Compound & Space group & Case & Theory & Lowest optical phonon at the zone centre (negative if imaginary) [cm⁻¹] \\
\hline
Hg2SeS & P-4m2 & -2.4% biaxial strain in the (100) plane & SevenNet-l3i5 (machine-learned potential) & 15.22 \\
WMoTe4 & P-6m2 & - & rev-vdW-DF2 & 23.71 \\
GaAl5N6 & R3 & - & SevenNet-l3i5+D3(BJ) (machine-learned potential) & 198.2 \\
WC-type NbN & P-6m2 & on the lattice of WN & PET-MAD-S 1.6 (machine-learned potential) & 566.2 \\
Ga3Al2NAs4 & R3m & - & GFN1-xTB (tight binding) & 33.54 \\
BaSrTiSnO6 & Pmmm & at 2.5 GPa & rigid-ion Morse (force field) & 106.4 \\
ScFeO3 & R-3 & - & SevenNet-0 (machine-learned potential) & 162.2 \\
rutile SnO2 & P42/mnm & +1.6% biaxial strain in the (001) plane, other dimensions held & DFT (LDA) & 118.9 \\
BaTiTe2H2 & Pmm2 & - & DFT-PBE & 48.45 \\
alpha-Pt2Si & - & +1% biaxial strain in the (001) plane, other dimensions held & PET-OMAD-S (machine-learned potential) & 151.6 \\
YCuOS & P-6m2 & - & SevenNet-l3i5 (machine-learned potential) & -170.8 \\
Zn2STe & P3m1 & -2.25% biaxial strain in the (11-20) plane & DFT-r2SCAN & 49.46 \\